First-principles data

| crystal | symmetry | method | mean atomic volume [Å^3/atom] |
|---|---|---|---|
| monoclinic SbSeCl₉ | C2/m | r2SCAN+D4 | 29.9 |
| TcSe2O6 | Imm2 | r2SCAN+rVV10 | 13.1 |